DFT results

Q: What does a collision-limit estimate on PBE0-D3(BJ) with Lindemann falloff give for the gas-phase reaction Al(C2H5)3 → Al(C2H5)2(CH2) + CH3 (remark: not checked against measurements)?
A: The log10(k$_{max}$ / s⁻¹) at 300 °C in 100 Pa N$_{2}$, with k$_{max}$ an upper bound on the rate constant is -11.6.

Task: estimate the a collision-limit estimate on CCSD(T)//PBE0-D3(BJ) with Lindemann falloff result for the gas-phase reaction Al(iPr-amd)Cl2 → Al(CH3CH(CH3)NC(CH3)NCHCH3)Cl2 + CH3 (iPr-amd: N,N'-diisopropylacetamidinate) (remark: not checked against measurements).
Answer: log10(k$_{max}$ / s⁻¹) at 300 °C in 100 Pa N$_{2}$, with k$_{max}$ an upper bound on the rate constant -10.6

Task: estimate the a collision-limit estimate on PBE0-D3(BJ) with Lindemann falloff result for the gas-phase reaction CH3N(CH3)CH2CH2NCH2 → CH3N(CH2)CH3 + CH2NCH2 (remark: not checked against measurements).
Answer: log10(k$_{max}$ / s⁻¹) at 300 °C in 100 Pa N$_{2}$, with k$_{max}$ an upper bound on the rate constant -4.2

Q: What does a collision-limit estimate on PBE0-D3(BJ) with Lindemann falloff give for the gas-phase reaction TiCl4 → TiCl3 + Cl (remark: not checked against measurements)?
A: The log10(k$_{max}$ / s⁻¹) at 300 °C in 100 Pa N$_{2}$, with k$_{max}$ an upper bound on the rate constant is -17.2.

Q: What does a collision-limit estimate on PBE0-D3(BJ) with Lindemann falloff give for the gas-phase reaction Al(CH3)ClI → AlClI + CH3 (remark: not checked against measurements)?
A: The log10(k$_{max}$ / s⁻¹) at 300 °C in 100 Pa N$_{2}$, with k$_{max}$ an upper bound on the rate constant is -12.6.

Task: estimate the a collision-limit estimate on CCSD(T)//PBE0-D3(BJ) with Lindemann falloff result for the gas-phase reaction Rh(C2H4)2Cp → Rh(C2H4)2 + Cp (remark: not checked against measurements).
Answer: log10(k$_{max}$ / s⁻¹) at 300 °C in 100 Pa N$_{2}$, with k$_{max}$ an upper bound on the rate constant -13.6

Task: estimate the a collision-limit estimate on PBE0-D3(BJ) with Lindemann falloff result for the gas-phase reaction CH2CHNCH2 → CH2CH + CH2N (remark: not checked against measurements).
Answer: log10(k$_{max}$ / s⁻¹) at 300 °C in 100 Pa N$_{2}$, with k$_{max}$ an upper bound on the rate constant -14.5

Task: estimate the a collision-limit estimate on r2SCAN-D4//PBE0-D3(BJ) with Lindemann falloff result for the gas-phase reaction WH2Cp2 → WH2Cp + Cp (remark: not checked against measurements; a ground state's spin is unsure; the products need a change of spin).
Answer: log10(k$_{max}$ / s⁻¹) at 300 °C in 100 Pa N$_{2}$, with k$_{max}$ an upper bound on the rate constant -24.0

Q: What does a collision-limit estimate on ωB97M(2)//PBE0-D3(BJ) with Lindemann falloff give for the gas-phase reaction Co(iPr-dad)2 → Co(CH3CH(CH3)NCHCHNCHCH3)(iPr-dad) + CH3 (iPr-dad: 1,4-diisopropyl-1,4-diazabutadiene) (remark: not checked against measurements)?
A: The log10(k$_{max}$ / s⁻¹) at 300 °C in 100 Pa N$_{2}$, with k$_{max}$ an upper bound on the rate constant is -0.5.

Q: What does a collision-limit estimate on PBE0-D3(BJ) with Lindemann falloff give for the gas-phase reaction MoCl4 → MoCl3 + Cl (remark: not checked against measurements)?
A: The log10(k$_{max}$ / s⁻¹) at 300 °C in 100 Pa N$_{2}$, with k$_{max}$ an upper bound on the rate constant is -14.2.

Q: What does a collision-limit estimate on CCSD(T)//PBE0-D3(BJ) with Lindemann falloff give for the gas-phase reaction Al(CH3)ClF → Al(CH3)Cl + F (remark: not checked against measurements)?
A: The log10(k$_{max}$ / s⁻¹) at 300 °C in 100 Pa N$_{2}$, with k$_{max}$ an upper bound on the rate constant is -43.1.

Q: What does a collision-limit estimate on ωB97M-V//PBE0-D3(BJ) with Lindemann falloff give for the gas-phase reaction cyclo[C(O)CH2CHCHCHCHCHCH] → cyclo[C(O)CH2CHCHCHCHCCH] + H (remark: not checked against measurements; a species has a lower, rearranged form)?
A: The log10(k$_{max}$ / s⁻¹) at 300 °C in 100 Pa N$_{2}$, with k$_{max}$ an upper bound on the rate constant is -20.1.

Q: What does a collision-limit estimate on ωB97M-V//PBE0-D3(BJ) with Lindemann falloff give for the gas-phase reaction Al(C2H5)2I → Al(C2H5)(CH2)I + CH3 (remark: not checked against measurements)?
A: The log10(k$_{max}$ / s⁻¹) at 300 °C in 100 Pa N$_{2}$, with k$_{max}$ an upper bound on the rate constant is -12.4.

Q: What does a collision-limit estimate on ωB97M-V//PBE0-D3(BJ) with Lindemann falloff give for the gas-phase reaction NbF4 → NbF3 + F (remark: not checked against measurements; a ground state's spin is unsure)?
A: The log10(k$_{max}$ / s⁻¹) at 300 °C in 100 Pa N$_{2}$, with k$_{max}$ an upper bound on the rate constant is -33.2.

Q: What does a collision-limit estimate on r2SCAN-D4//PBE0-D3(BJ) with Lindemann falloff give for the gas-phase reaction Hf(N(CH3)2)3Cp → Hf(N(CH3)2)2Cp + N(CH3)2 (remark: not checked against measurements)?
A: The log10(k$_{max}$ / s⁻¹) at 300 °C in 100 Pa N$_{2}$, with k$_{max}$ an upper bound on the rate constant is -11.6.

Task: estimate the a collision-limit estimate on CCSD(T)//PBE0-D3(BJ) with Lindemann falloff result for the gas-phase reaction AlBr2Cl → AlBrCl + Br (remark: not checked against measurements).
Answer: log10(k$_{max}$ / s⁻¹) at 300 °C in 100 Pa N$_{2}$, with k$_{max}$ an upper bound on the rate constant -23.7

Task: estimate the a collision-limit estimate on r2SCAN-D4//PBE0-D3(BJ) with Lindemann falloff result for the gas-phase reaction Ru(C2H5)Cp(CO)2 → Ru(C2H5)(CO)2 + Cp (remark: not checked against measurements).
Answer: log10(k$_{max}$ / s⁻¹) at 300 °C in 100 Pa N$_{2}$, with k$_{max}$ an upper bound on the rate constant -11.8

Q: What does a collision-limit estimate on ωB97M(2)//PBE0-D3(BJ) with Lindemann falloff give for the gas-phase reaction WOBr → WBr + O (remark: not checked against measurements)?
A: The log10(k$_{max}$ / s⁻¹) at 300 °C in 100 Pa N$_{2}$, with k$_{max}$ an upper bound on the rate constant is -57.5.

Q: What does a collision-limit estimate on ωB97M-V//PBE0-D3(BJ) with Lindemann falloff give for the gas-phase reaction RhF5 → RhF4 + F (remark: not checked against measurements)?
A: The log10(k$_{max}$ / s⁻¹) at 300 °C in 100 Pa N$_{2}$, with k$_{max}$ an upper bound on the rate constant is 1.7.

Q: What does a collision-limit estimate on PBE0-D3(BJ) with Lindemann falloff give for the gas-phase reaction Ti(N(CH3)2)2Cl2 → Ti(N(CH3)2)Cl2 + N(CH3)2 (remark: not checked against measurements)?
A: The log10(k$_{max}$ / s⁻¹) at 300 °C in 100 Pa N$_{2}$, with k$_{max}$ an upper bound on the rate constant is -7.5.

Q: What does transition-state theory on r2SCAN-D4//PBE0-D3(BJ) with Lindemann falloff give for the gas-phase reaction Al(iPr-amd)I2 → Al(CH3)I2 + CH3CH(CH3)NCNCH(CH3)CH3 (iPr-amd: N,N'-diisopropylacetamidinate) (remark: the same calculation in ωB97M-V missed its lab check on main-group rates; the saddle lies below the separated products; a bond opens before this saddle, over an unknown barrier)?
A: The log10(k$_{max}$ / s⁻¹) at 300 °C in 100 Pa N$_{2}$, with k$_{max}$ an upper bound on the rate constant is -8.0.

Task: estimate the a collision-limit estimate on ωB97M-V//PBE0-D3(BJ) with Lindemann falloff result for the gas-phase reaction MoO3 → MoO2 + O (remark: not checked against measurements).
Answer: log10(k$_{max}$ / s⁻¹) at 300 °C in 100 Pa N$_{2}$, with k$_{max}$ an upper bound on the rate constant -36.9

Task: estimate the a collision-limit estimate on ωB97M(2)//PBE0-D3(BJ) with Lindemann falloff result for the gas-phase reaction RuCp2 → RuCp + Cp (remark: not checked against measurements; far from the other functionals).
Answer: log10(k$_{max}$ / s⁻¹) at 300 °C in 100 Pa N$_{2}$, with k$_{max}$ an upper bound on the rate constant -35.0

Task: estimate the a collision-limit estimate on r2SCAN-D4//PBE0-D3(BJ) with Lindemann falloff result for the gas-phase reaction CH3C(CH2)NH2 → CH3C(CH2)NH + H (remark: not checked against measurements).
Answer: log10(k$_{max}$ / s⁻¹) at 300 °C in 100 Pa N$_{2}$, with k$_{max}$ an upper bound on the rate constant -15.7

Task: estimate the transition-state theory on ωB97M(2)//PBE0-D3(BJ) with Lindemann falloff result for the gas-phase reaction Al(CH3CH(CH2)CH3)2(CH2CHCH2) → Al(CH3CH(CH2)CH3)(CH2CHCH2)(CH3) + CH3CHCH2 (remark: the same calculation in ωB97M-V missed its lab check on main-group rates; a bond opens before this saddle, over an unknown barrier).
Answer: log10(k$_{max}$ / s⁻¹) at 300 °C in 100 Pa N$_{2}$, with k$_{max}$ an upper bound on the rate constant -1.0

Q: What does a collision-limit estimate on r2SCAN-D4//PBE0-D3(BJ) with Lindemann falloff give for the gas-phase reaction MoO2Cl2 → MoO2Cl + Cl (remark: not checked against measurements)?
A: The log10(k$_{max}$ / s⁻¹) at 300 °C in 100 Pa N$_{2}$, with k$_{max}$ an upper bound on the rate constant is -22.7.

Q: What does a collision-limit estimate on PBE0-D3(BJ) with Lindemann falloff give for the gas-phase reaction Al(C2H5)2Cp → Al(C2H5)Cp + C2H5 (remark: not checked against measurements)?
A: The log10(k$_{max}$ / s⁻¹) at 300 °C in 100 Pa N$_{2}$, with k$_{max}$ an upper bound on the rate constant is -5.8.

Task: estimate the a collision-limit estimate on r2SCAN-D4//PBE0-D3(BJ) with Lindemann falloff result for the gas-phase reaction SiF3CH3 → SiF3CH2 + H (remark: not checked against measurements).
Answer: log10(k$_{max}$ / s⁻¹) at 300 °C in 100 Pa N$_{2}$, with k$_{max}$ an upper bound on the rate constant -20.0

Q: What does a collision-limit estimate on r2SCAN-D4//PBE0-D3(BJ) with Lindemann falloff give for the gas-phase reaction PtO → Pt + O (remark: not checked against measurements; spin-orbit coupling is treated only roughly; a ground state's spin is unsure)?
A: The log10(k$_{max}$ / s⁻¹) at 300 °C in 100 Pa N$_{2}$, with k$_{max}$ an upper bound on the rate constant is -30.7.

Task: estimate the a collision-limit estimate on ωB97M-V//PBE0-D3(BJ) with Lindemann falloff result for the gas-phase reaction Ru(cymene)(chd) → Ru(cyclo[C(CH3)CHCHC(CHCH3)CHCH])(chd) + CH3 (chd: 1,3-cyclohexadiene, cymene: p-cymene) (remark: not checked against measurements).
Answer: log10(k$_{max}$ / s⁻¹) at 300 °C in 100 Pa N$_{2}$, with k$_{max}$ an upper bound on the rate constant -10.9

Q: What does a collision-limit estimate on r2SCAN-D4//PBE0-D3(BJ) with Lindemann falloff give for the gas-phase reaction cyclo[CH(SiI3)CHCHCHCH] → Cp + SiI3 (remark: not checked against measurements)?
A: The log10(k$_{max}$ / s⁻¹) at 300 °C in 100 Pa N$_{2}$, with k$_{max}$ an upper bound on the rate constant is -2.4.

Q: What does a collision-limit estimate on ωB97M-V//PBE0-D3(BJ) with Lindemann falloff give for the gas-phase reaction Al(CH3CH(CH3)O)(N(CH3)2)2 → Al(CH3CH(CH3)O)(N(CH3)2) + N(CH3)2 (remark: not checked against measurements)?
A: The log10(k$_{max}$ / s⁻¹) at 300 °C in 100 Pa N$_{2}$, with k$_{max}$ an upper bound on the rate constant is -15.5.